| Compound | Space group | Theory | Shear modulus [GPa] | Young's modulus [GPa] | Poisson ratio | Density [g/cm³] | Hydrostatic bulk modulus [GPa] | Universal anisotropy index |
|---|---|---|---|---|---|---|---|---|
| LaAg4Si2 | Cmmm | DFT-r2SCAN | 41.7 | 109 | 0.31 | 7.78 | 96.9 | 0.63 |
| Ag2SrSiSe2S2 | No. 5 | DFT-r2SCAN | 17.0 | 45.4 | 0.33 | 4.87 | 42.9 | 0.62 |